Computed values

LDA predicts that a neutral Ga-on-Hf antisite defect in trigonal Hf₃Co₂Ga₄ (P3) (27 atoms per supercell) has an average DOS within approximately ±0.4 eV of the Fermi level of 0.531 states/eV per atom.